DFT results

SrCF in C2/m, #12 | PBEsol | effective mass of electrons 0.88 mₑ
C12H14N2O2Se4 in P21/c | rVV10 | effective mass of electrons 2.17 mₑ
niobium oxide Nb2O5 in P-1, #2, P = 12 GPa | r2SCAN+rVV10 | effective mass of electrons 1.37 mₑ [measured: Nb2O5 (α): electron mass = 4 m_e (oxygen-deficient, n-type, Seebeck effect)]
GeH2F2 in C2/m, #12 | r2SCAN+rVV10 | effective mass of electrons 0.93 mₑ
orthorhombic Sr2Si | WC | effective mass of electrons 0.15 mₑ
magnesium cadmium zinc sulfide Mg2CdZnS4 in P3m1, #156, (0001) plane strained biaxially by +2.4% | TASK | effective mass of electrons 0.32 mₑ
cesium silver zinc selenide CsAgZnSe2 in Cmme, #67 | r2SCAN+D4 | effective mass of electrons 0.28 mₑ
Ca4Sn2S3O5 in Pm, #6, (001) plane strained biaxially by +0.5% | WC | effective mass of electrons 0.32 mₑ
C6H6Se4 in P21 | EV93 | effective mass of electrons 2.23 mₑ
Bi2Te2ICl in P3m1 | r2SCAN-L | effective mass of electrons 0.27 mₑ
lithium tantalum oxide Li7TaO6 in R3, #146 | PBEsol (remark: doubtful: two programs disagree under PBEsol) | effective mass of electrons 2.40 mₑ
C4H8N10O8 in P-1, #2 | r2SCAN+D3(BJ) (remark: doubtful) | effective mass of electrons 4.39 mₑ
CH7Ga3O in P-1, #2, ε_biax = -3.6% in the (010) plane, all other strains zero | r2SCAN+D3(BJ) (remark: doubtful) | effective mass of electrons 1.14 mₑ
Bi7SbSe12 in Pm | r2SCAN+rVV10 | effective mass of electrons 0.41 mₑ
InAl4As4Sb in R3m, #160 | SCAN | effective mass of electrons 0.10 mₑ
CsHBr2 in I4/mcm, #140, [110]–[001] shear strain: +1.5% | HSE06 | effective mass of electrons 0.37 mₑ